Computed values

Q: What does DFT (LDA) give for manganese(II) pyrophosphate (Mn₂P₂O₇) (P2₁/c) ((001) plane strained biaxially by +1.6%, remaining dimensions unchanged) (remark: not the ground state; doubtful)?
A: The theoretical E_g is 1.23 eV.

Q: What does PBE0@PBE give for ZrHf₂S₂Se₄ (Cm)?
A: The theoretical E_g is 2.04 eV.

Task: estimate the HSE06@PBE result for Si₃Ge₂Sn (Imm2) (-1% (001) biaxial strain).
Answer: theoretical E_g 0.81 eV

Experimentally, unstrained LaAlO3 (amorphous) has a band gap of 5.6 eV.
Task: estimate the HSE06@PBE result for cubic LAO (+2% uniaxial deformation along [110], cell otherwise fixed).
Answer: theoretical E_g 4.94 eV

Task: estimate the DFT-PBEsol result for rhombohedral AlBiO₃ (R3c).
Answer: theoretical E_g 2.76 eV

Task: estimate the HSE03 result for KGe₃P₃ (Pmc2₁).
Answer: theoretical E_g 1.41 eV

Q: What does revPBE give for TiSiCSn (Pmm2)?
A: The theoretical E_g is 0.00 eV.

Q: What does DFT-PBEsol give for Ge₈Si₇C (Cm) (at p = 6 GPa)?
A: The theoretical E_g is 0.00 eV.

Experimentally, unstrained SiO2 (amorphous) has a band gap of 9.1 eV.
Q: What does mBJ give for orthorhombic tridymite (silica) (C222₁) ((001) plane strained biaxially by +1.5%, remaining dimensions unchanged)?
A: The theoretical E_g is 8.83 eV.

Q: What does DFT-r2SCAN give for NiCo₂Ru (P4/mmm) (remark: not the ground state)?
A: The theoretical E_g is 0.00 eV.

Q: What does TPSS give for PbGe (F-43m)?
A: The theoretical E_g is 0.00 eV.

Q: What does DFT-PBE give for InGaPAs (R3m) (+1.5% uniaxial strain along [0001])?
A: The theoretical E_g is 0.00 eV.

Q: What does HSE06@PBE give for Zn₄Te₂SSe (Amm2)?
A: The theoretical E_g is 1.79 eV.

Task: estimate the HSEsol result for BaK₂Si₄ (Ima2) (-0.75% (001) biaxial strain).
Answer: theoretical E_g 1.71 eV

Task: estimate the DFT-PBE result for a free-standing 2D crystal of TiSTe (uniaxial strain ε_yy = -0.75%, y in-plane and ⊥ shortest lattice vector).
Answer: theoretical E_g 0.00 eV

Task: estimate the DFT-PBE result for a sheet of NiSbS3 (remark: doubtful: the gap is so narrow that the bands may be crossed or inverted).
Answer: theoretical E_g 0.13 eV